Compound & Symmetry & System & Method & Remark & Result \\
\hline
trigonal ordered Hf0.6Ti0.4S0.4Se1.6 & P3m1 & - & rVV10 & - & density of states within about 0.4 eV of the Fermi level 0.269 states/eV per atom \\
tetragonal Si6C5Ge & P-4m2 & neutral silicon vacancy defect (site 1 of 3), 48-atom cell, from the pure elements & r²SCAN & doubtful: it includes the strain energy of another functional's geometry & formation energy -2.43 eV \\
trigonal K3HfNb2O9 & P-3m1 & neutral niobium self-interstitial, 30-atom cell & r²SCAN & - & largest shift of a host atom 0.945 Å \\
cubic Fr2NiCl6 (110) & Fm-3m & 10.9 Å film & HSE & - & ionization potential 7.49 eV \\
tetragonal FeNi2InC & P4/mmm & neutral indium vacancy defect, 30-atom cell & PBEsol+DMFT & not the ground state & largest lasting moment of a d shell in the paramagnet 1.336 μB; largest instantaneous moment of a d shell 2.109 μB \\
In4AlPSb4 & Cm & neutral In vacancy (site 3 of 4), 30-atom cell, from the pure elements & r²SCAN & doubtful & formation energy 2.64 eV \\
tetragonal PtNi5Ga2 & I4/mmm & substitutional cobalt on the platinum site, 1 in 4 & r²SCAN & - & density of states within about 0.4 eV of the Fermi level 0.643 states/eV per atom; spin polarisation near the Fermi level -54.26 %; net spin moment of the cell 9.089 μB; largest spin moment on one atom 1.796 μB \\
ZrTi2Sn2Se10 & - & 2D form & HSE & - & calculated widest gap near the Fermi level 0.993 eV; calculated gap between filled and empty levels 0.993 eV \\